1. TaNb<sub>3</sub>N<sub>4</sub> (P-6m2), neutral vacant Nb site (site 2 of 2), 32-atom cell, chemical potentials of the pure elements: DFT (PBEsol) formation enthalpy 4.01 eV
2. Nb<sub>2</sub>S<sub>3</sub>Se (P3m1), neutral vacant S site (site 1 of 3), 24-atom cell, chemical potentials of the pure elements: PBE+D3(BJ) formation enthalpy 2.78 eV
3. PbGeO<sub>4</sub> (Cmmm), neutral vacant O site (3-fold site), 24-atom cell, chemical potentials of the pure elements: PW91 (remark: doubtful: it includes the strain energy of another functional's geometry) formation enthalpy 1.77 eV
4. TaNb<sub>2</sub>WC<sub>2</sub> (P3m1), neutral vacant Ta site, 24-atom cell, chemical potentials of the pure elements: DFT (PBE) formation enthalpy 4.84 eV
5. Ge<sub>2</sub>Si<sub>3</sub> (P-1), neutral vacant Si site (site 3 of 3), Ge-rich limit, 30-atom supercell: AM05 (remark: doubtful: it includes the strain energy of another functional's geometry) formation enthalpy 2.93 eV
6. NbW3S8 (Pmm2), neutral S vacancy (site 3 of 4), 24-atom cell, from the pure elements: rev-vdW-DF2 (remark: doubtful: it includes the strain energy of another functional's geometry) formation enthalpy 3.31 eV
7. Mg<sub>2</sub>SnSiN<sub>4</sub> (I-4), neutral Mg-on-Sn antisite defect, 32-atom cell, chemical potentials of the pure elements: SCAN (remark: doubtful: it includes the strain energy of another functional's geometry) formation enthalpy 1.79 eV
8. CoNiSi2As2 (R3m), neutral Si vacancy (next to 6 As, 3 Co and 1 Ni), 24-atom cell, from the pure elements: RPBE (remark: doubtful: it includes the strain energy of another functional's geometry) formation enthalpy -0.11 eV
9. D023 ZrAl3 (I4/mmm), neutral Zr vacancy, 32-atom cell, Zr-rich: DFT (r2SCAN) (remark: doubtful: it includes the strain energy of another functional's geometry) formation enthalpy 3.02 eV
10. LiAl (R-3m), neutral Li-on-Al antisite, under +2% of biaxial strain in the (111) plane, 32-atom cell, Li-rich: DFT (PBEsol) formation enthalpy -0.45 eV
11. ferroelectric LiTaO3 (R3c), neutral Li vacancy, 40-atom cell, from the pure elements: PET-OMat-S+D3(BJ) (machine-learned potential) formation enthalpy 4.44 eV
12. K4IrO4 (I4/m), neutral Ir interstitial, 36-atom cell, from the pure elements: DFT (PBEsol) formation enthalpy 2.55 eV
13. Ge<sub>5</sub>Si<sub>3</sub> (P3m1), neutral vacant Si site (site 3 of 3), Si-rich limit, 32-atom supercell: DFT (PBE) formation enthalpy 2.10 eV
14. Hf4CN3 (Pm-3m), neutral N-on-C antisite, 32-atom cell, from the pure elements: DFT (PBE) formation enthalpy -1.09 eV
15. Mo2S3Se (Pmn21), neutral Mo vacancy (next to 3 S and 3 Se), 24-atom cell, from the pure elements: revTPSS (remark: doubtful: it includes the strain energy of another functional's geometry) formation enthalpy 5.91 eV
16. alpha-tungsten silicide, neutral vacant Si site, -0.5% biaxial (001) strain, 27-atom supercell, W-rich conditions: DFT (LDA) (remark: doubtful: it includes the strain energy of another functional's geometry) formation enthalpy 2.18 eV
17. RuGa<sub>3</sub> (P4<sub>2</sub>/mnm), neutral vacant Ga site (3-fold site), Ru-rich limit, 32-atom supercell: AM05 (remark: doubtful: it includes the strain energy of another functional's geometry) formation enthalpy 2.44 eV
18. AgCuGa<sub>2</sub>O<sub>4</sub> (P-6m2), neutral Ga self-interstitial, 32-atom cell, chemical potentials of the pure elements: DFT (r2SCAN) (remark: doubtful: it includes the strain energy of another functional's geometry) formation enthalpy 2.75 eV
19. Hf3ZrO8 (Amm2), neutral O vacancy (site 1 of 6), 24-atom cell, from the pure elements: DFT (PBE) (remark: doubtful: it includes the strain energy of another functional's geometry) formation enthalpy 6.10 eV
20. InAs (indium monoarsenide) (Imm2), neutral Cu interstitial defect, +2.25% biaxial (110) strain, 32-atom supercell, As-rich conditions: DFT (PBE) (remark: doubtful) formation enthalpy 1.04 eV
21. Zn<sub>3</sub>InAlO<sub>6</sub> (R3m), neutral vacant O site (site 6 of 6), 33-atom cell, chemical potentials of the pure elements: DFT (PBE) (remark: doubtful: it includes the strain energy of another functional's geometry) formation enthalpy 3.91 eV
22. Pb<sub>3</sub>CdSe<sub>2</sub>Te<sub>2</sub> (R-3m), neutral Pb-on-Cd antisite defect, 32-atom cell, chemical potentials of the pure elements: DFT (LDA) formation enthalpy -0.05 eV
23. TiW<sub>2</sub>B<sub>6</sub> (R-3m), neutral W-on-Ti antisite defect, 36-atom cell, chemical potentials of the pure elements: DFT (PBE) (remark: doubtful: the cell isn't fully relaxed) formation enthalpy 3.42 eV
24. W<sub>2</sub>Mo (P-3m1), neutral Mo-on-W antisite defect, Mo-rich limit, 27-atom supercell: DFT (PBEsol) formation enthalpy -0.01 eV